* CSc2TiZn [P4/mmm]: r2SCAN meta-GGA Ti quadrupolar coupling constant C_Q (absolute value) 93.8 MHz, highest ν_NQR(Ti) 20.1 MHz, zz component of the Zn electric-field-gradient tensor in its principal axis system 0.75 ×10²¹ V/m², electric field gradient asymmetry η at the zinc nucleus 0.00, Zn quadrupolar coupling constant C_Q (absolute value) 2.21 MHz, highest ν_NQR(Zn) 0.662 MHz
* Ca6CuN [C2/m]: r2SCAN+rVV10 N quadrupolar coupling constant C_Q (absolute value) 0.190 MHz, highest ν_NQR(N) 0.179 MHz
* ordered Rb0.5K0.5BeCl3 [C2/c]: r2SCAN+rVV10 K quadrupolar coupling constant C_Q (absolute value) 1.31 MHz, highest ν_NQR(K) 0.720 MHz, zz component of the Be electric-field-gradient tensor in its principal axis system 0.98 ×10²¹ V/m², electric field gradient asymmetry η at the beryllium nucleus 0.06, Be quadrupolar coupling constant C_Q (absolute value) 1.25 MHz, highest ν_NQR(Be) 0.625 MHz
* C3H3MnNaO6 [P213]: r2SCAN+U+rVV10 Mn quadrupolar coupling constant C_Q (absolute value) 7.30 MHz, highest ν_NQR(Mn) 2.19 MHz, zz component of the H electric-field-gradient tensor in its principal axis system 2.50 ×10²¹ V/m², electric field gradient asymmetry η at the hydrogen nucleus 0.04, H quadrupolar coupling constant C_Q (absolute value) 0.173 MHz, highest ν_NQR(H) 0.131 MHz
* Sc2TiRu5Si2 [P4/mbm]: r2SCAN meta-GGA Ti quadrupolar coupling constant C_Q (absolute value) 5.32 MHz, highest ν_NQR(Ti) 1.14 MHz, zz component of the Si electric-field-gradient tensor in its principal axis system 0.27 ×10²¹ V/m², electric field gradient asymmetry η at the silicon nucleus 0.46
* ordered Ba0.75Sr0.25TiO3 [I4mm]: r2SCAN meta-GGA Ti quadrupolar coupling constant C_Q (absolute value) 9.27 MHz, highest ν_NQR(Ti) 1.97 MHz
* La5GeBi4 [I4/m]: r2SCAN+rVV10 Bi quadrupolar coupling constant C_Q (absolute value) 57.0 MHz, highest ν_NQR(Bi) 9.49 MHz
* CuGeO5Sb [C2/c]: r2SCAN meta-GGA Ge quadrupolar coupling constant C_Q (absolute value) 23.0 MHz, highest ν_NQR(Ge) 3.83 MHz, zz component of the Sb electric-field-gradient tensor in its principal axis system 8.01 ×10²¹ V/m², electric field gradient asymmetry η at the antimony nucleus 0.47, Sb quadrupolar coupling constant C_Q (absolute value) 105 MHz, highest ν_NQR(Sb) 30.3 MHz
* K2LiInP2 [Ibam]: r2SCAN+rVV10 Li quadrupolar coupling constant C_Q (absolute value) 0.078 MHz, highest ν_NQR(Li) 0.043 MHz, zz component of the In electric-field-gradient tensor in its principal axis system -1.77 ×10²¹ V/m², electric field gradient asymmetry η at the indium nucleus 0.67, In quadrupolar coupling constant C_Q (absolute value) 33.0 MHz, highest ν_NQR(In) 5.30 MHz
* Hf2InPd2 [P4/mbm]: r2SCAN meta-GGA Pd quadrupolar coupling constant C_Q (absolute value) 120 MHz, highest ν_NQR(Pd) 32.0 MHz, zz component of the In electric-field-gradient tensor in its principal axis system 9.35 ×10²¹ V/m², electric field gradient asymmetry η at the indium nucleus 0.00, In quadrupolar coupling constant C_Q (absolute value) 174 MHz, highest ν_NQR(In) 29.1 MHz
* Ag3LaZn2 [Cmcm]: r2SCAN meta-GGA Zn quadrupolar coupling constant C_Q (absolute value) 4.56 MHz, highest ν_NQR(Zn) 1.36 MHz
* C6H18MgN4O12S2 [P-1]: r2SCAN+rVV10 S quadrupolar coupling constant C_Q (absolute value) 1.76 MHz, highest ν_NQR(S) 0.891 MHz
* Al3Au2PtZr3 [P-62m]: r2SCAN meta-GGA Al quadrupolar coupling constant C_Q (absolute value) 2.72 MHz, highest ν_NQR(Al) 0.788 MHz
* Mg2ZnAsN [P4/mmm]: r2SCAN meta-GGA Zn quadrupolar coupling constant C_Q (absolute value) 36.5 MHz, highest ν_NQR(Zn) 10.9 MHz, zz component of the As electric-field-gradient tensor in its principal axis system -6.02 ×10²¹ V/m², electric field gradient asymmetry η at the arsenic nucleus 0.00, As quadrupolar coupling constant C_Q (absolute value) 45.3 MHz, highest ν_NQR(As) 22.7 MHz
* GaPd2Zr [Pmmn]: r2SCAN meta-GGA Zr quadrupolar coupling constant C_Q (absolute value) 9.61 MHz, highest ν_NQR(Zr) 2.88 MHz, zz component of the Ga electric-field-gradient tensor in its principal axis system -3.32 ×10²¹ V/m², electric field gradient asymmetry η at the gallium nucleus 0.04, Ga quadrupolar coupling constant C_Q (absolute value) 13.7 MHz, highest ν_NQR(Ga) 6.86 MHz
* Br6K2Mo [I4/m]: r2SCAN+U+rVV10 Mo quadrupolar coupling constant C_Q (absolute value) 5.84 MHz, highest ν_NQR(Mo) 1.75 MHz